Calculated properties

Crystal	Symmetry	Case	Theory	Remark	Surface energy σ [J m-2]
PtPd₂Cu	Cmcm	(001)-oriented surface, slab thickness = 7.6 Å	EAM (force field)	-	1.88
Au₅CuSn₆	P3̄1m	(112̄0)-oriented surface, slab thickness = 11.2 Å	r2SCAN	-	0.66
Nb2CoNi3	P63/mmc	(10-10) surface, 4.1 Å film	PBEsol	-	2.60
ZrCu₂Ga	Fm3̄m	(110)-oriented surface, slab thickness = 4.3 Å	HSE06	doubtful: it includes the strain energy of another functional's geometry	1.54
Au₃InSb₂	I4/mmm	(100)-oriented surface, slab thickness = 5.9 Å	r²SCAN+SOC	doubtful: it includes the strain energy of another functional's geometry	0.65
Rb₂PtH₆	Fm3̄m	(110)-oriented surface, slab thickness = 8.9 Å	sX-LDA	doubtful: it includes the strain energy of another functional's geometry	0.24
ScTi2Ru3	P4/mmm	(110) surface, 8.7 Å film	PBEsol	-	2.60
PbCd₃Se₂Te₂	Amm2	(010)-oriented surface, slab thickness = 5.0 Å	HSE06	-	0.30
AgCuTl₂Cl₆	I4/mmm	(100)-oriented surface, slab thickness = 13.7 Å	LDA	doubtful: it includes the strain energy of another functional's geometry	0.33
BaMgO₂	P4/nmm	(100)-oriented surface, slab thickness = 7.8 Å	r²SCAN+D4	-	1.04
Mg₂InN	R3̄m	(112̄0)-oriented surface, slab thickness = 8.0 Å	TM	doubtful: it includes the strain energy of another functional's geometry	1.29
K2CaBr4	C2/m	(100) surface, 12.2 Å film	r²SCAN+D3(BJ)-ATM	-	0.21
TaMo	I4/mmm	(110) surface, 14.4 Å film	HSE06	doubtful: it includes the strain energy of another functional's geometry	3.54
tungsten dinitride	P6₄22	(101̄1)-oriented surface, slab thickness = 7.9 Å	HSE06	doubtful: it includes the strain energy of another functional's geometry	1.63
RuNiSi	Pnma	(001)-oriented surface, slab thickness = 10.4 Å	HSE12s	doubtful: it includes the strain energy of another functional's geometry	2.69
Ti2TaZn6	P6/mmm	(10-10) surface, 12.6 Å film	optPBE-vdW	doubtful: it includes the strain energy of another functional's geometry	1.55
Bi2Te2Se	P21/m	(010) surface, 8.7 Å film	r2SCAN	-	0.20
Cu11Al	P-62m	(10-10) surface, 3.8 Å film	r²SCAN+D3(BJ)	-	2.27
Cs₂AuCdO	P2₁/m	(010)-oriented surface, slab thickness = 9.7 Å	PBEsol	-	0.26
NbMo₂	I4/mmm	(110)-oriented surface, slab thickness = 13.4 Å	r2SCAN	-	2.86
Ca2PF	Pmmn	(010) surface, 4.2 Å film	LAK	doubtful: it includes the strain energy of another functional's geometry	0.74
CaPtGe	P2₁/c	(001)-oriented surface, slab thickness = 3.5 Å	PET-OMAD-S (machine-learned potential)	-	1.23
FeCo₃Ga₂	P4/mmm	(110)-oriented surface, slab thickness = 4.0 Å	PET-OMat-S (machine-learned potential)	-	1.64
HfNi3Zn2	P-3m1	(10-10) surface, 7.2 Å film	HSE06	doubtful: it includes the strain energy of another functional's geometry	1.91
MgHgTe2	I-42d	(110) surface, 13.7 Å film	PBEsol	-	0.26
B1 lead telluride	-	(110)-oriented surface, slab thickness = 6.8 Å	LDA	doubtful: it includes the strain energy of another functional's geometry	0.58
MgPdGa	P6̄2m	(101̄0)-oriented surface, slab thickness = 8.5 Å	PET-OMAD-S (machine-learned potential)	-	1.12
iron monoboride	Cmcm	(100)-oriented surface, slab thickness = 4.2 Å	PBEsol	-	3.68
InGaSb₂	Pmc2₁	(010)-oriented surface, slab thickness = 7.7 Å	LDA	doubtful: it includes the strain energy of another functional's geometry	0.48
Ag₂SnSe₂Te	Cmc2₁	(010)-oriented surface, slab thickness = 7.5 Å	PET-OMAD-S (machine-learned potential)	-	0.13
palladium(II) selenide	R3m	(112̄0)-oriented surface, slab thickness = 15.9 Å	PET-MAD-S 1.6 (machine-learned potential)	-	0.36
In₂GaSb₃	Imm2	(010)-oriented surface, slab thickness = 13.5 Å	PBEsol	-	0.47